Computed values

[DFT-r2SCAN] Zn at the Σ13 (510)[001] STGB in fcc Cu, Cu substitutional site, 1.9 Å off the boundary plane, 1 solute/0.98 nm² (remark: this method missed its lab check): segregation energy from a substitutional site in bulk Cu (negative if bound) = -0.06 eV
[DFT-r2SCAN] nickel at the coincidence-lattice interface between Cu(111) and the C-terminated (-1-1-1) face of cubic 3C-SiC, most open Cu site, solute density 1/0.72 nm⁻², coincidence cell 13:9, twist 13.9°, ε(SiC) = -1.4%, -1.4% (remark: not checked against measurements; an idealized interface, with no sites tried inside the SiC): segregation energy from a substitutional site in bulk Cu (negative if bound) = 0.04 eV
[DFT-r2SCAN] Mg at the coincidence-site interface formed by joining Cu(111) to W(110), solute coverage 1 atom per 1.11 nm², 10:8 coincidence cell, 5.3° rotation, W strained -0.3% and -2.3% (remark: not checked against measurements; an idealized interface, with no sites tried inside the W): segregation energy from a substitutional site in bulk Cu (negative if bound) (most stable site) = -0.10 eV
[DFT-PBEsol] tungsten at the coincidence interface joining the (111) face of copper to the tantalum-terminated (0001) face of trigonal Ta2N, 1 solute per 0.72 nm², 13:9 surface unit cell match, twist angle 13.9°, Ta2N strain -1.2% and -1.2% (remark: not checked against measurements; an idealized interface, with no sites tried inside the Ta2N): segregation energy from a substitutional site in bulk Cu (negative if bound) (most stable site) = -0.98 eV